Calculated properties

rev-vdW-DF2 predicts that SiCl2SiCl3 adsorbed on Si-terminated ZrSi2(021) (axes c < a < b) has a net charge of the adsorbed species by Bader analysis of -0.56 e, a change in work function due to adsorption of one adsorbate per 0.92 nm² of 0.09 eV and a harmonic ν_max of the adsorbate of 550 cm^-1.
transition-state theory on r2SCAN+rVV10 (no better than guessing on published processes) gives the initial uptake of tricarbonyl(trimethylenemethane)ruthenium after the inhibitor acetylacetone (enol) (100 Pa; a layer with a one-molecule gap in each cell wherever it stays) on clean Mo(110) surface versus an a-SiO2 surface with 4.1 OH groups per nm² (at 10 Pa precursor) (remark: this method missed its lab check on sticking probabilities; first steps on ideal surfaces, not a film's selectivity; one patch of a glass that a learned potential made; the reference surface relaxed to a lower form; the slab has a lower form; this approach missed its lab check on selectivity; uptake on Mo(110) is rough) a log10(R_Mo(110)/R_SiO2) for uptake at 150 °C of 3.5.
r2SCAN predicts that a free-standing 1.49 nm thick (0001) film of Ru (P63/mmc) (7 atomic layers) has a density of states at the Fermi level of 0.990 states/(eV atom).
r2SCAN predicts that interstitial O in amorphous In-Zn oxide (In:Zn = 1:1) (at a site where it rests at charge 0 as a peroxide ion, with O bonded to Zn at 2.12 Å, In at 2.19 Å, and O bonded to In at 2.25 Å, In at 2.34 Å, In at 2.55 Å) (remark: a learned potential made the glass; not checked against measurements, and a related check on crystals missed; a single hole may be bound too weakly; one site in one model; includes a lasting rearrangement of the glass) has a charge-state transition level (−/0) under the CBM of -0.08 eV, a charge-state transition level (2−/−) under the CBM of 0.48 eV, a charge-state transition level (−/0) referenced to the VBM of 0.99 eV and a charge-state transition level (2−/−) referenced to the VBM of 0.43 eV.
harmonic transition-state theory on RPBE//rev-vdW-DF2 gives decomposition of adsorbed CCCHO to adsorbed HCO and adsorbed C2 on the Mo(111) surface a log10 of the forward rate constant in s⁻¹ at 200 °C of 9.8, a log10 of the forward rate constant in s⁻¹ at 300 °C of 10.4, a log10 of the forward rate constant in s⁻¹ at 400 °C of 10.8 and a log10 of the reverse reaction rate per site in s⁻¹ at unit coverages and 300 °C of 8.5.
r2SCAN+rVV10 gives rutile TiO2 with 2 Al_Ti and 1 V_O per 8-f.u. cell (lowest-energy arrangement considered, (101) film with in-plane lattice parameters fixed to those of RuO2, SG P1) (remark: not checked against measurements) an effective co-ordination number of titanium of 5.4, a largest titanium shift from the ideal position of 0.43 angstrom and a largest oxygen shift from the ideal position of 0.28 angstrom.
RPBE ΔSCF on r2SCAN+rVV10 geometries predicts that a surface Ti atom (bonded to 5 N, and to N of the adsorbate; 0.1 Å below the adsorbate-free surface's top heavy atom; one of 2 alike) beside intact adsorbed SiMe2(NMe2)2 on bare TiN(100) surface (at a coverage of 0.86/nm²) (remark: its lab check passed, but had no case like this; its calibration, in a metal, may not carry over; the hole is probably overscreened in this small cell) has a Ti 2p3/2 core-level binding energy relative to EF (calibrated against one experimental peak) of 454.88 eV.
r2SCAN molecular dynamics gives a lattice O atom given an initial recoil energy in Al2O3 (corundum-type, single 42.8 eV recoil event in a cell of 190 atoms at 0 K, primary knock-on atom bonded to 4 Al, launched ~3° off [11-20] and 24° off the vector to a bonded neighbour, aimed to miss the O atom 4.8 Å ahead by 0.2 Å) a t(E_pot,max) of 42.8 fs, a displacement of the primary knock-on atom from its lattice site at maximum potential energy of 3.51 angstrom, a d_min(Al–Al) reached in the cell of 2.13 angstrom, an Al–O distance of closest approach in the simulation cell of 1.14 angstrom and a d_min(O–O) reached in the cell of 1.29 angstrom.